Calculated properties

Crystal, Symmetry, System, Functional, Remark, Result
MoVC, Cmmm, -, DFT-r2SCAN, -, average DOS within approximately ±0.2 eV of the Fermi level 0.703 states/eV per atom; direction-averaged Drude plasma frequency 4.401 eV; direction-averaged ρλ 9.642 10⁻¹⁶ Ω m²
ZnScSe2, R-3m, on the lattice of MgScSe2, DFT-PBEsol, -, "average DOS within approximately ±0.2 eV of the Fermi level 0.589 states/eV per atom; mean Fermi speed 3.051 10⁵ m/s; direction-averaged Drude plasma frequency 2.901 eV; ħω_p,ab 2.566 eV; unscreened plasma frequency along c 3.475 eV; direction-averaged ρλ 20.92 10⁻¹⁶ Ω m²"
In₂GaAsBi₂, Cm, -, DFT-r2SCAN, -, average DOS within approximately ±0.2 eV of the Fermi level 0.372 states/eV per atom
Zr₂NbVN₄, P3m1, -, TPSS, "doubtful: the average over energy may be far from the value at the Fermi level itself, and can even change the other way", average DOS within approximately ±0.2 eV of the Fermi level 0.405 states/eV per atom
YNi₃Zn₂, P6/mmm, fixed YNi₃Cu₂ cell, DFT-PBEsol, -, average DOS within approximately ±0.2 eV of the Fermi level 0.529 states/eV per atom; largest local spin magnetic moment μ_spin 0.000 μB
Zr₃FeRh₂, P4/mmm, -, DFT-PBEsol, -, average DOS within approximately ±0.2 eV of the Fermi level 0.883 states/eV per atom; spin polarization near the Fermi level 10.51 %; G_H 34.58 GPa; Young's modulus (Voigt–Reuss–Hill average) 97.13 GPa; elastic stiffness c11 197.7 GPa; elastic stiffness c12 136.3 GPa
Zr₂MoPd, P4/mmm, -, DFT-r2SCAN, -, "average DOS within approximately ±0.2 eV of the Fermi level 0.612 states/eV per atom; mean Fermi speed 4.007 10⁵ m/s; direction-averaged Drude plasma frequency 4.299 eV; ħω_p,ab 4.366 eV; unscreened plasma frequency along c 4.164 eV; direction-averaged ρλ 13.54 10⁻¹⁶ Ω m²"
TiRh2Al, I4/mmm, -, OFR2, -, average DOS within approximately ±0.2 eV of the Fermi level 0.328 states/eV per atom; mean Fermi speed 5.352 10⁵ m/s